First-principles data

Calculations on an isolated system of one neutral cadmium atom and one neutral osmium atom (energetically lowest electronic state obtained) with scalar-relativistic r²SCAN yield a highest occupied orbital energy (0.4 Å apart) of -3.93 eV, a highest occupied orbital energy (0.45 Å apart) of -4.83 eV, a highest occupied orbital energy (0.5 Å apart) of -5.39 eV, a highest occupied orbital energy (0.6 Å apart) of -6.07 eV, a highest occupied orbital energy (0.7 Å apart) of -5.59 eV and a highest occupied orbital energy (0.8 Å apart) of -5.48 eV.
With scalar-relativistic r²SCAN, we obtain for an isolated pair of neutral Br and In atoms (lowest electronic state found) a highest occupied orbital energy (0.3 Å apart) of -2.99 eV, a highest occupied orbital energy (0.35 Å apart) of -3.31 eV, a highest occupied orbital energy (0.4 Å apart) of -2.17 eV, a highest occupied orbital energy (0.45 Å apart) of -3.03 eV, a highest occupied orbital energy (0.5 Å apart) of -3.29 eV and a highest occupied orbital energy (0.6 Å apart) of -2.53 eV.
With scalar-relativistic r²SCAN, we obtain for an isolated system of one neutral scandium atom and one neutral cobalt atom (energetically lowest electronic state obtained) a highest occupied orbital energy (1.1 Å apart) of -3.72 eV, a highest occupied orbital energy (1.2 Å apart) of -3.71 eV, a highest occupied orbital energy (1.3 Å apart) of -3.75 eV, a highest occupied orbital energy (1.4 Å apart) of -3.81 eV, a highest occupied orbital energy (1.5 Å apart) of -3.91 eV and a highest occupied orbital energy (1.6 Å apart) of -4.03 eV.
With scalar-relativistic r²SCAN, we obtain for an isolated system of one neutral hydrogen atom and one neutral titanium atom (energetically lowest electronic state obtained) a highest occupied orbital energy (1.2 Å apart) of -3.19 eV, a highest occupied orbital energy (1.3 Å apart) of -3.29 eV and a highest occupied orbital energy (1.4 Å apart) of -3.39 eV.
Calculations on an isolated pair of neutral S and La atoms (lowest electronic state found) with scalar-relativistic r²SCAN yield a highest occupied orbital energy (0.25 Å apart) of -3.89 eV, a highest occupied orbital energy (0.3 Å apart) of -3.37 eV, a highest occupied orbital energy (0.35 Å apart) of -1.64 eV, a highest occupied orbital energy (0.4 Å apart) of -3.81 eV, a highest occupied orbital energy (0.45 Å apart) of -4.67 eV and a highest occupied orbital energy (0.5 Å apart) of -4.06 eV.
With scalar-relativistic r²SCAN, we obtain for an isolated system of one neutral beryllium atom and one neutral platinum atom (energetically lowest electronic state obtained) a highest occupied orbital energy (1.6 Å apart) of -5.28 eV.
Calculations on an isolated system of one neutral aluminum atom and one neutral bismuth atom (energetically lowest electronic state obtained) with scalar-relativistic r²SCAN yield a highest occupied orbital energy (0.25 Å apart) of -2.18 eV, a highest occupied orbital energy (0.3 Å apart) of -1.57 eV, a highest occupied orbital energy (0.35 Å apart) of -1.54 eV, a highest occupied orbital energy (0.4 Å apart) of -1.39 eV, a highest occupied orbital energy (0.45 Å apart) of -2.56 eV and a highest occupied orbital energy (0.5 Å apart) of -2.50 eV.
Calculations on an isolated system of one neutral scandium atom and one neutral ruthenium atom (energetically lowest electronic state obtained) with scalar-relativistic r²SCAN yield a highest occupied orbital energy (1.2 Å apart) of -2.96 eV, a highest occupied orbital energy (1.3 Å apart) of -2.96 eV, a highest occupied orbital energy (1.4 Å apart) of -3.07 eV, a highest occupied orbital energy (1.5 Å apart) of -3.24 eV, a highest occupied orbital energy (1.6 Å apart) of -3.43 eV and a highest occupied orbital energy (1.8 Å apart) of -3.57 eV.